Computed values

Rb5InI6 (space group #12) by r2SCAN with spin–orbit coupling => valence-band spin splitting Δ_v 0.00 meV, spin-splitting coefficient α_VB 0.00 eV Å, magnitude of the conduction-band spin splitting 0.00 meV, k-linear conduction-band spin-splitting coefficient 0.00 eV Å
ScSbSe3 (space group #160) by GW (G0W0 from r2SCAN) => calculated VBM–CBM gap 1.31 eV
LuCo3B2 (space group P6/mmm) by r2SCAN meta-GGA => stiffness coefficient c11 414 GPa, stiffness coefficient c12 103 GPa, stiffness coefficient c13 147 GPa, stiffness coefficient c33 364 GPa, stiffness coefficient c44 154 GPa
PbLaO2(NO3) (space group Cm) by r2SCAN+rVV10 => calculated VBM–CBM gap 2.45 eV
Y3Ni2PdAl3 (space group #189) by r2SCAN meta-GGA => stiffness coefficient c11 135 GPa, stiffness coefficient c12 65.9 GPa, stiffness coefficient c13 93.8 GPa, stiffness coefficient c33 118 GPa, stiffness coefficient c44 56.0 GPa
MgV2O2F6 (space group #1) by r2SCAN+U => average Bader charge of Mg 1.80 e, average Bader charge of V 2.27 e, average Bader charge of O -0.93 e, average Bader charge of F -0.75 e
AgIn4GaSe8 (space group #111) by r2SCAN with spin–orbit coupling => SOC-corrected r2SCAN band gap 0.77 eV
Y2IrSi3 (space group P63/mmc) by r2SCAN meta-GGA => V/N 19.1 Å3/atom
Fe2Ni5Pt5 (space group #12) by r2SCAN meta-GGA => g(E_F) 0.73 per eV per atom
MnFe3Nb8O24 (space group #1) by r2SCAN+U => net magnetization 0.19 Bohr magnetons per atom
BaRh2Zn5 (space group #71) by r2SCAN meta-GGA => average Bader charge of Ba 1.28 e, average Bader charge of Rh -1.01 e, average Bader charge of Zn 0.15 e
Cs2Rb3IO6 (space group #12) by r2SCAN meta-GGA => effective mass of holes in the [101] direction 4.4 m_0, effective mass of holes in the [10−1] direction 11 m_0, hole effective mass along b 25 m_0
CaNi2Sb2 (space group #12) by r2SCAN meta-GGA => hyperbolic spectral bandwidth Δ(ħω) 0.00 eV, avg. Im ε_inter for λ from 800 to 2500 nm 17
La4As2S9 (space group #60) by r2SCAN+rVV10 => energy above the ground-state hull 0.0 meV atom⁻¹, cohesive energy per atom 5.16 eV per atom, density 4.39 g/cc
Sc6BBi2 (space group #225) by r2SCAN meta-GGA => V/N 22.1 Å3/atom
Cm5Nb2O12 (space group #12) by r2SCAN meta-GGA => conduction-band density-of-states effective mass 4.5 m_0, electron effective density of states (Nc) at 300 K 2.4e+20 per cm³, energy of the next same-spin conduction band above the lowest conduction band 0.46 eV, m_h* 4.2 m_0, m_h* (DOS) 6.1 m_0, N_v at 300 K 3.8e+20 per cm³